Calculations on the reaction AlHCl2* → AlHCl* + Cl* on Al-terminated NiAl(100) with harmonic transition-state theory on r2SCAN+rVV10//rev-vdW-DF2 (remark: the same calculation in rev-vdW-DF2 missed its lab check on barriers) yield a lg(k_fwd/s⁻¹) at 200 °C of 10.5, a lg(k_fwd/s⁻¹) at 300 °C of 10.9, a lg(k_fwd/s⁻¹) at 400 °C of 11.2, a log10 kb (s⁻¹ per site, unit coverages) at 300 °C of 7.4 and a log10 of the reactive sticking coefficient at 300 °C of 0.0.
Calculations on the reaction O-H* + Hf(NMe2)4 → O-Hf(NMe2)3* + HNMe2 (first ligand exchange) on hydroxylated rutile SnO₂ (110) surface with terminal and bridging OH densities of 4.7 and 4.7 nm⁻² respectively (in-plane supercell area 1.29 nm²) with RPBE//r2SCAN+rVV10 (remark: not checked against measurements; a structure isn't fully relaxed; charge probably enters the slab's conduction band, so it's sensitive to the k-mesh and method; sensitive to the slab's thickness) yield an energy of reaction from isolated reactants to isolated products, at the best site identified of -0.38 eV.
Calculations on the etch step *OH + *OH → *O + H2O(g) (H2O forming from OH and a neighbouring OH; once the site has reacted with 2 HCl) on clean TiO₂(110) (rutile) (1.15 nm² slab cell) with RPBE//r2SCAN+rVV10 (remark: not checked against measurements; a better way to the gas may need less; sensitive to the slab's thickness; the initial surface may have a lower form) yield an overall activation energy with desorption included, taken as the largest climb from any state to a later one of 1.15 eV.
Calculations on the 60 Ga atoms in amorphous indium gallium oxide with an atomic In:Ga ratio of 1:5 (defect-free quenched configuration #6) with r²SCAN (remark: not checked against measurements; a learned potential made the glass) yield an initial-state contribution to the gallium 1s binding-energy shift, averaged over the 41 atoms bonded to 4 O and referenced to the average of all gallium atoms of -0.02 eV and an initial-state contribution to the gallium 1s binding-energy shift, averaged over the 19 atoms bonded to 5 O and referenced to the average of all gallium atoms of 0.05 eV.
Calculations on CH₃CH(C)NCHCNC(CH)CH₂* dissociation into CH₃CH(C)NCHCNCCH₂* and CH* on Ni(111) with rev-vdW-DF2 (remark: this method missed its lab check) yield an Ea from the adsorbed reactant of 0.43 eV.
Calculations on the reaction S-S + HBr → S-Br + H-S of one molecule with one S-S bond in amorphous GeS₂ network (at one 2.06 Å bond picked as typical, with the attacked S bonded to 2 S, and the leaving S to 1 S and 1 Ge at an angle of 96° to the bond) with PBE0-D3(BJ) on r2SCAN+rVV10 geometries (remark: the same calculation in r2SCAN+rVV10 missed its lab check on reaction energies; a learned potential made the glass) yield a reaction energy ΔE referenced to the isolated molecule and the bare glass, negative if favorable of 0.66 eV.
Calculations on a Si atom (bonded to 3 C and Cl) of intact adsorbed SiMe3Cl on clean Pt(111) (θ = 0.94 nm⁻²) with PBEsol ΔSCF on r2SCAN+rVV10 geometries (remark: not checked against measurements; at best metastable, as a reacted form is lower) yield a work-function-corrected Si 2p3/2 BE shift (adsorbate-free surface Φ added) relative to Si bonded to 3 C and Cl in gas-phase TMSCl of -0.49 eV.
With r2SCAN+rVV10, we obtain for the Auᵢ defect in 1T-hafnium(IV) sulfide (P3̄m1, #164) a r_min(Au–S), charge state q = +3 of 2.44 Å, a r_min(Au–S), charge state q = +2 of 2.52 Å and a r_min(Au–S), charge state q = +1 of 2.61 Å.
With harmonic transition-state theory on r2SCAN+rVV10//rev-vdW-DF2, we obtain for the reaction SiH3N(CH3)2* → N(CH3)2* + SiH3* on Si-terminated IrSi(011) (axes b < a < c) precovered with 7.6 Cl per nm² (slab cell with a surface area of 1.57 nm²) (remark: the same calculation in rev-vdW-DF2 missed its lab check on clean surfaces' barriers; the layer rearranges into a higher form than its reference, and a lower one may exist; may be too fast, as any rise to the separated fragments isn't counted) a decadic logarithm of the reactive sticking coefficient at 300 °C in the absence of blocking by the layer of -19.8.
Calculations on Vac_O-Ga_Zr in baddeleyite (zirconium oxide) (charge +2, spin 1/2, on the O site with 3 Zr at a mean 2.09 Å, about C1 symmetry, nucleus: Ga with 5 O at 1.92 to 2.03 Å, part of the defect, 1.97 Å from the atom with the most spin) with DD-PBE0 on HSE06 geometries (remark: the sign means little, as η is near 1) yield a nuclear quadrupole coupling constant (NQCC) of gallium-69 of -16.2 MHz.
Calculations on a shorted capacitor of polar (Pca21) ZrO2 (111) between Ru(0001) electrodes (6 cation planes thick, hcp Ru strained to fit the film, abrupt single-domain model, polarization counted from cubic fluorite, with 1/2 H added for each outermost cation at its top interface, polarized toward the top interface, at the interface that the polarization points toward) with r2SCAN+rVV10 (remark: not checked against measurements) yield an interfacial H–Ru contact density (H in the film, Ru in the electrode) of 4.4 per nm², a min. contact length (film H to electrode Ru) of 1.66 Å, a mean interfacial bond length between film H and electrode Ru of 1.66 Å, an interfacial O–Ru contact density (O in the film, Ru in the electrode) of 6.6 per nm², a min. contact length (film O to electrode Ru) of 2.05 Å and a mean interfacial bond length between film O and electrode Ru of 2.12 Å.
With HSE06-D3(BJ)//r2SCAN+rVV10, we obtain for the reaction Hf* + 4 F* + 2 SiI4(g) → Hf vacancy + HfF2I2(g) + 2 SiFI3(g) at a top Hf atom (originally bonded to 6 F) on HfOF₂ in amorphous form (1.39 nm² slab cell) (remark: r2SCAN+rVV10 missed its lab check on which materials etch; one site of one small amorphous model) an overall reaction energy per atom removed of 2.24 eV.
Calculations on vacancy-mediated migration of In in tetragonal iridium(IV) oxide (IrO₂) (P4₂/mnm, #136) (on the Ir sublattice, in a pair with one Ir vacancy) with r²SCAN (remark: this method missed its lab check) yield an extrinsic diffusion activation energy (fixed vacancy concentration) of 4.80 eV.
Calculations on In on Hf's site next to interstitial H in monoclinic HfO2 (P21/c) (net spin 1 μB at charge -1 and 0 μB at charge -2, in a metastable form at charge -1) with r²SCAN (remark: one charge is never the lowest (negative U); the pair isn't bound at some charges; such values missed their lab check) yield a structural relaxation energy of the q = -1 state from the atomic positions of the q = -2 state of 1.51 eV, a HR factor, q = -1, starting at the q = -2 geometry of 47, an effective phonon energy at charge -1, -1/-2 configuration coordinate of 28 meV, a structural relaxation energy of the q = -2 state from the atomic positions of the q = -1 state of 2.07 eV, a HR factor, q = -2, starting at the q = -1 geometry of 51 and an effective phonon energy at charge -2, -1/-2 configuration coordinate of 37 meV.
With HSE, we obtain for Vac_Al-Cl_O in alpha-aluminium oxide (minimum-energy configuration at every charge state) (remark: the supercell may bias an open shell's anisotropy; not checked against measurements) a formation energy change ΔE_form at the VBM for defect charge -1 and a -1.5% hydrostatic change in cell volume of 233 meV, a formation energy change ΔE_form at the VBM for defect charge -1 and a +1.5% hydrostatic change in cell volume of -242 meV, a change in defect formation energy at -2% biaxial strain in the (001) plane for charge state -1, with the Fermi level at the VBM of 270 meV, a change in defect formation energy at +2% biaxial strain in the (001) plane for charge state -1, with the Fermi level at the VBM of -595 meV, a formation enthalpy change of the defect in charge state -1 with uniaxial loading along [100] to -1% strain, preferred orientation, Fermi energy at the valence-band edge of -13 meV and a formation enthalpy change of the defect in charge state -1 with uniaxial loading along [100] to +1% strain, preferred orientation, Fermi energy at the valence-band edge of -165 meV.
Calculations on Vac_N-Mg_B in cubic boron nitride (BN) (F4̄3m, #216) (charge +1, spin 1/2, about C3v symmetry, nucleus: B with 4 N at 1.54 to 1.61 Å, 2.36 Å from the atom with the most spin, mean of 3 alike) with r2SCAN on HSE06 geometries yield a CQ(¹¹B) of 0.81 MHz and a net unpaired spin inside the atomic Voronoi polyhedron of 0.006 electrons.
With RPBE//rev-vdW-DF2, we obtain for CH₃N(CH₃)CH₂CHN(CH₃)CH₃* dissociation to CH₃N(CH₃)CH₂CH* and N(CH₃)₂* on the mixed Ni/Si termination of NiSi(010) (b < a < c setting) an Ea from the adsorbed reactant of 0.69 eV.
With r2SCAN+rVV10, we obtain for WCl5 adsorbed on bare C54-TiSi2(001) (coverage 0.64 per nm², intact) (remark: the thin slab distorts; the surface is metastable, as it has a lower form; at best metastable, as a reacted form is lower in r2SCAN+rVV10) a net Bader charge of the adsorbate of -1.80 e, a change in work function on adsorption (ΔΦ) of 1.24 eV and a magnitude of the net Hirshfeld spin moment on the adsorbate of 0.90 μB.
With ωB97X-D3(BJ), we obtain for the pre-reactive complex for the protonolysis reaction RuOF₄ + HCOOH → RuO(HCOO)F₃ + HF in the gas phase (calculated as a singlet) a H-F bond distance (bond that forms during the reaction) of 1.52 Å and a Mayer bond index of the H-F bond that the reaction creates of 0.16.
Calculations on the reaction SiBrCl3* → SiBrCl2* + Cl* on Si-terminated ZrSi2(021) (axes c < a < b) with RPBE//rev-vdW-DF2 (remark: not checked against measurements) yield a reaction energy E_rxn, non-interacting separate adsorbates of -1.13 eV.
With HSE06 (partly with r2SCAN force constants) + T-matrix and Boltzmann transport, we obtain for the Li_C defect in 3C-carborundum (F4̄3m, #216) (q = +1, spin moment 2 μB, Li relaxed off-site into an interstitial-vacancy-like configuration, defect density 1e20 cm⁻³, without phonon-carrier scattering) (remark: the same calculation in r2SCAN missed its lab check on dopants that give free carriers; the defect's scattering is probably a little low; leaves out scattering by the defect's spin or reorientation; from a small supercell, whose images affect the defect strongly; rough, as a distortion around the defect is nearly unstable) an average inverse relaxation time for phonon-defect scattering at 2 THz of 1100 ns⁻¹, an average inverse relaxation time for phonon-defect scattering at 3 THz of 74 ns⁻¹, an average inverse relaxation time for phonon-defect scattering at 4 THz of 210 ns⁻¹, an average inverse relaxation time for phonon-defect scattering at 6 THz of 190 ns⁻¹, an average inverse relaxation time for phonon-defect scattering at 8 THz of 170 ns⁻¹ and an average inverse relaxation time for phonon-defect scattering at 12 THz of 140 ns⁻¹.
With r2SCAN+rVV10, we obtain for a shorted capacitor of tetragonal (P4mm) PbZr0.5Ti0.5O3 (001) between Pd(001) electrodes (16 cation planes thick, ending in (Zr,Ti)O2 below and PbO above, ordered alloy, fcc Pd strained to fit the film, single domain, polarized toward the top interface, at the interface that the polarization points away from) (remark: not checked against measurements) an interfacial Ti–Pd contact density (Ti in the film, Pd in the electrode) of 12.6 per nm², a min. contact length (film Ti to electrode Pd) of 3.15 Å and a mean interfacial bond length between film Ti and electrode Pd of 3.15 Å.
With RPBE on r2SCAN geometries, we obtain for the Rh_Nb defect in tetragonal niobium trialuminide (NbAl₃) (I4/mmm, #139) (remark: not checked against measurements) a heat of solution of rhodium (references: bulk Rh and bulk Nb) of 0.08 eV.
Calculations on Si₃Ge (P-4m2) with a substitutional Tl concentration of 3.8×10²⁰/cm³ (1.04% of Si lattice sites) (ordered alloy, periodic neutral dopants, 2Si+2Ge neighbor site, undoped r2SCAN lattice parameters, site sym. mm2, w/o SOC) with r²SCAN (remark: not checked against measurements; another form is close in energy, and other methods may prefer it) yield a Bloch spectral weight of the unfolded band at the Fermi level EF of 65 %, a Tl band character at EF of 8.6 % and a wavefunction weight of the undoped band on the replaced atom at kF of 0.7 %.